Simulation summary

CdInSbSe (space group R3m); HSE06; V/N 32.2 Å^3/atom